First-principles data

DFT (LDA) predicts that the point defect As_S (site 1 of 5) in monoclinic Hf4ZrS10 (C2/m) (As doping level: 10%) has a theoretical gap between filled and empty levels of 0.000 eV.

hybrid DFT (HSE06) gives the point defect Ge_Fe in monoclinic Cs4Fe2O5 (C2/c) (site fraction 1/8) (remark: not the ground state) a theoretical gap between filled and empty levels of 1.394 eV, a net spin moment of the cell of 34 μB and a largest spin moment on one atom of 3.865 μB.

HSE06+D3(BJ) predicts that the neutral point defect V_Se (site 3 of 3) in monoclinic HfZrSSe3 (P2/m) (periodic cell with 24 atoms) (remark: doubtful: the moment doesn't fit the electron count, so bands are partly filled on this k-mesh) has a theoretical gap between filled and empty levels of 0.000 eV, a net spin moment of the cell of 1.5 μB and a largest spin moment on one atom of 0.245 μB.

r2SCAN+D4 gives trigonal Bi2SbSe3 (P-3m1) a theoretical gap between filled and empty levels of 0.000 eV.

DFT (PBEsol) predicts that a neutral Ca-on-Bi antisite (site 2 of 2) in Ca8AuBi5 (I-4) (28-atom cell) (remark: doubtful: the moment doesn't fit the electron count, so bands are partly filled on this k-mesh) has a theoretical gap between filled and empty levels of 0.000 eV.

r2SCAN+D3(BJ)-ATM gives O substituting for N in In5AlNP5 (P1) (1 in 4) a theoretical gap between filled and empty levels of 0.000 eV.

DFT (PBEsol) gives hexagonal NaAuTe (P63/mmc) a theoretical gap between filled and empty levels of 0.000 eV.

hybrid DFT (HSE06) gives the neutral point defect V_Si (site 5 of 7) in orthorhombic GeSi13 (Imm2) (periodic cell with 70 atoms) a theoretical gap between filled and empty levels of 0.181 eV.